DFT results

Calculations on a Zn atom (bonded to 4 O; 2.20 Å from the defect) at an O vacancy (charge 0; the missing O was bonded to 3 In and 1 Zn; nearest metals In at 1.3 Å, In at 2.1 Å, Zn at 2.2 Å, In at 2.9 Å and Ga at 3.0 Å) in non-crystalline InGaZnO$_4$ with LAK on r2SCAN geometries (remark: such values missed their lab check; a learned potential made the glass) yield a quadrupole coupling C_Q of ⁶⁷Zn of -18.0 MHz.